First-principles data

a-In-Zn-O (cation ratio In:Zn = 1:3), Zn atom (bonded to 4 O at 1.92 to 2.07 Å), no defects, quench #6
functional: r2SCAN meta-GGA
remark: such values missed their lab check; a learned potential made the glass
quadrupole coupling C_Q of ⁶⁷Zn: -22.6 MHz
field-gradient asymmetry η: 0.76

β-Si3N4(0001) functionalized with NH2 at 6.0/nm² and NH at 6.0/nm², band of the twist of NH2 bonded to Hf and Si (mixed with the rock of NH2 bonded to Hf and Si; one mode per cell) at the reacting site after the step N-Hf(NH2)(NEtMe)2* + NH3 → N-Hf(NH2)2(NEtMe)* + HNEtMe (earlier: Hf(NEtMe)4 binds at N-H and loses NEtMe as HNEtMe, then NH3 replaces the grafted group's NEtMe with NH2, releasing HNEtMe), cell covering 1.5 square nanometres
functional: rev-vdW-DF2
remark: not checked against measurements; the product may have lower forms
infrared intensity (per cell, field normal to the surface): 0.0 km/mol

α-Al2O3 [R-3c], Ga on Al's site next to a vacancy of Al, charge 0, spin 3/2, about C1 symmetry, nucleus: O with 3 Al at 1.86 to 1.93 Å, 3.28 Å from the atom with the most spin
functional: DD-PBE0 on HSE06 geometries
remark: a state with opposed spins is lower; the ground state is unsure
isotropic ¹⁷O hyperfine coupling a: -18.0 MHz
axial ¹⁷O hyperfine coupling b (A∥ = a + 2b): -42.1 MHz
quadrupole coupling eQVzz/h of ¹⁷O: -13.8 MHz
net spin on the atom (in its Voronoi cell): 0.814 electrons

a-In–Ga–Zn–O with cation ratio In:Ga:Zn = 1:4:1, O atom (bonded to 3 Ga; 3.56 Å from the defect) at interstitial H (charge +1; as a hydroxyl; nearest metals Ga at 2.3 Å, Zn at 2.3 Å, Ga at 2.4 Å, Ga at 2.5 Å and In at 2.8 Å)
functional: HSE06 on r²SCAN geometries
remark: such values missed their lab check; a learned potential made the glass
quadrupole coupling C_Q of ¹⁷O: 6.45 MHz

amorphous Ga-Zn oxide (Ga:Zn = 1:5), O atom (of a hydroxyl; neighbours Ga at 1.91 Å (which has 4 O), Zn at 2.08 Å (4 O), Zn at 2.18 Å (5 O); H at 0.971 Å; 0.97 Å from the defect) at interstitial H (charge -1; as a hydroxyl; nearest metals Ga at 2.4 Å, Zn at 2.6 Å, Zn at 2.7 Å, Zn at 2.8 Å and Zn at 2.8 Å)
functional: LAK ΔSCF on r²SCAN geometries
remark: a learned potential made the glass; metals trap two of the electrons, and in HSE06 such forms are almost never as stable as charge +1; includes a lasting rearrangement of the glass; without the cell's charged background, about 0.2 eV higher per unit of positive charge
core-level O 1s binding-energy shift (relative to its element's mean in the defect-free film): 1.95 eV

a free-standing (010) film of 6 cation layers cut from polar orthorhombic (Pca21) HfO2, polar axis c, 2×1 cell, bare, doped with 1 Ti for Hf per 53 Å² cell, dopants in the outermost cation layer at the face with the higher vacuum level before doping
functional: r²SCAN+rVV10
remark: not checked against measurements
mean effective coordination number of Ti: 4.2
mean bond length of Ti: 1.883 Å
mean Bader charge of Ti: 2.27 e
mean change in the bond vectors far from the dopants: 0.00 Å

interstitial W in amorphous In2O3, charge +6, Fermi level at the gap centre, ⟨lowest-energy site⟩ averaged over the simulation cells
functional: DD-PBE0 on r²SCAN geometries
remark: not checked against measurements; a learned potential made the glass
solution energy (against a free W atom): -16.87 eV

4H-SiC [P63mc], Mg on Si's site next to interstitial C, on the quasi-cubic site of Si, net spin 0 μB at charge +2 and 1 μB at charge +1, in a metastable form at charge +1
functional: HSE06 hybrid DFT
remark: the same atoms are lower as another defect
mass-weighted displacement ΔQ between the charge states (+2/+1): 1.31 amu^½ Å
largest displacement of an atom between the charge states (+2/+1): 0.16 Å

In on Hf's site near the interface of amorphous HfO2 on amorphous InGaZn4O7, 0.6 Å into the amorphous HfO2 from interface 2, at a site bonded to 7 O
functional: HSE06 hybrid DFT
remark: one site in one model
net spin moment (charge state +1): 0.00 μB
length of the In atom's shortest bond, to O (charge state +1): 2.081 Å
intrinsic atomic orbital (IAO) charge of the In atom (charge state +1): 1.14 e

zincite (ZnO), Ni substituting for Zn, charge 0, spin 1, about Cs symmetry, nucleus: Ni with 4 O at 1.96 to 1.99 Å, part of the defect and with the most spin
functional: PBEsol on HSE06 geometries
net spin on the atom (in its Voronoi cell): 1.675 electrons

hydroxylated α-cristobalite SiO2(101) (single silanols, 4.9 OH/nm²), reaction O-H* + [Cu(iPr-amd)]2 → O-Cu2(iPr-amd)* + HiPr-amd (first ligand exchange; iPr-amd = N,N'-diisopropylacetamidinato), calculated in a cell of 1.63 square nanometers
functional: rev-vdW-DF2//r²SCAN+rVV10
remark: not checked against measurements
adsorption energy before reaction (negative if bound): -1.54 eV
reaction energy (from the separated reactants to the separated products): 0.14 eV
reaction energy (from the separated reactants to the separated products, at the best site found): 0.07 eV
reaction energy (from the separated reactants to the adsorbed products, before desorption): -1.14 eV
desorption energy of the gaseous product: 1.28 eV

bare (101) surface of anatase TiO2, O atom (bonded to C, and to Ti of the surface; one of 2 alike) of intact adsorbed Mo(CO)6, adsorbate coverage of 0.86 per nm²
functional: r²SCAN ΔSCF on r²SCAN+rVV10 geometries
remark: its lab check passed, but had no case like this
core-level O 1s binding energy (from the vacuum level of the adsorbate-free surface, calibrated to one measured line): 539.47 eV
core-level O 1s binding-energy shift (relative to the substrate's own line): 3.89 eV
initial-state part of the O 1s shift (relative to the substrate's own line): 2.71 eV
final-state (screening) part of the O 1s shift (relative to the substrate's own line): 1.18 eV

V_N + 2F defect close to the Al2SiO5/GaN(0001) interface, 1.5 Å from the Al2SiO5/Ga-face GaN(0001) interface (interface 1), on the GaN side
functional: HSE06 hybrid DFT
remark: one site in one model; the defect moves or rebonds away from this site; not checked against measurements
binding energy (positive if bound) relative to 2 free F atoms (charge +1 before and after): 8.63 eV

N_O defect near the Al2O3-on-Al0.25Ga0.75N(0001) interface, 2.8 Å inside the a-Al2O3 layer, measured from interface 1 with the Ga-face (0001) of Al0.25Ga0.75N, site bonded to 4 Al atoms
functional: r2SCAN meta-GGA
remark: one site in one model; a metastable level in HSE06; includes a wider rearrangement of the stack; its depth differs with its charge; the same calculation in HSE06 missed its lab check
transition level above valence band of Al0.25Ga0.75N (+1/0): 1.44 eV

tetragonal (P42/nmc) HfO2:Eu with Eu at a cation-site fraction of 18.8% and compensating V_O at an O-site fraction of 4.69%, 0 GPa, Hf26Eu6O61 quasirandom supercell, single configuration
functional: r²SCAN+rVV10
remark: not checked against measurements; the tetragonal cell is distorted, and is tetragonal only on average; the atoms moved further after the cell was relaxed, which leaves some stress; nearer to cubic than to tetragonal
mean optical permittivity: 4.62

zinc blende BAs, C substituting for As neighboring C substituting for As, charge 0, Cs symmetry, local vibrational mode: the 9th highest of 12 found about its light atoms, in a phonon gap
functional: r2SCAN meta-GGA
remark: the structure may be metastable in r2SCAN; further local modes may be missing
angle of the motion from a ⟨100⟩ direction (for the defect's C with the longer distance to its nearest B): 27 degrees